{"formula": "4H-SiC", "case": "iridium-for-silicon substitution (Ir_Si), Wyckoff 2b site, 4-fold coordinated by C, mean neighbour distance 1.89 Å", "xc": "r²SCAN with HSE06 band edges", "remark": "spin-orbit coupling matters here, and is left out; less sure for a partly filled d or f shell; the host's gap may be too narrow", "(+1/0) defect level above the top of the valence band [eV]": 1.92, "(+1/0) defect level below the bottom of the conduction band [eV]": 1.22, "(0/-1) defect level above the top of the valence band [eV]": 2.45, "(0/-1) defect level below the bottom of the conduction band [eV]": 0.69}
{"formula": "baddeleyite-type HfO2", "case": "lithium-for-hafnium substitution (Li_Hf), total magnetic moment 3 μB for q = +2 and 2 μB for q = +1", "xc": "HSE06", "remark": "the same atoms are lower as another defect; the spin is unsure; the host itself traps this carrier about as well", "(+2/+1) defect level above the top of the valence band [eV]": 0.25, "(+2/+1) defect level below the bottom of the conduction band [eV]": 5.47}